Computed values

Q: What does r2SCAN meta-GGA give for Cs4KTlTi2O7 [P21]?
A: The ΔHf is -2.29 eV atom⁻¹.

Q: What does r2SCAN meta-GGA give for GaAlP2 [Pna21]?
A: The ΔHf is -0.62 eV atom⁻¹.

Task: estimate the r2SCAN+rVV10 result for goethite (FeO(OH)).
Answer: ΔHf -1.48 eV atom⁻¹
As measured, FeO(OH) (Pnma) has a formation enthalpy of -133.6 kcal/mol, or -1.448 eV/atom (α, goethite).

Task: estimate the r2SCAN meta-GGA result for Hf5Zr3Ti [P-62m].
Answer: ΔHf 0.02 eV atom⁻¹

Task: estimate the optB88-vdW result for CsCaInS3 [Cmcm].
Answer: ΔHf -1.46 eV atom⁻¹

Task: estimate the r2SCAN meta-GGA result for Li2O2 [P-6].
Answer: ΔHf -1.51 eV atom⁻¹
Measurements on Li2O2 (hexagonal, P63/mmc) find a formation enthalpy of -632.62 kJ/mol, or -1.6392 eV/atom (298 K).

Q: What does r2SCAN+rVV10 give for chalcopyrite ZnSiAs2 [I-42d]?
A: The ΔHf is -0.27 eV atom⁻¹.
As measured, it has a formation enthalpy of -92.9 kJ/mol, or -0.241 eV/atom.

Q: What does r2SCAN meta-GGA give for Gd2O3 [C2/m]?
A: The ΔHf is -3.69 eV atom⁻¹.
Experiment gives Gd2O3 (Ia-3) a formation enthalpy of -1817 kJ/mol.

Q: What does r2SCAN meta-GGA give for ScMg3B8 [Fmmm]?
A: The ΔHf is -0.36 eV atom⁻¹.

Task: estimate the r2SCAN+rVV10 result for Ba5Bi4 [Cmce] (non-spin-polarized).
Answer: ΔHf -1.19 eV atom⁻¹

Q: What does SCAN give for BaLaIr3Ge5 [P4mm]?
A: The ΔHf is -0.75 eV atom⁻¹.

Q: What does r2SCAN+U give for Be4Ti5B8O26 [I-4]?
A: The ΔHf is -2.90 eV atom⁻¹.